First-principles data

| Formula | System | Method | Nuclear quadrupole coupling constant C$_{Q}$ of ⁷³Ge [MHz] | net spin within the atom's Voronoi cell [electrons] |
|---|---|---|---|---|
| rutile germanium oxide | Co incorporated on the Ge sublattice (CoGe), charge -2, spin 3/2, about D2h symmetry, nucleus: Ge with 6 O at 1.81 to 1.93 Å, 2.84 Å from the atom with the most spin, mean of 2 alike | r2SCAN on HSE06 geometries | -29.8 | -0.002 |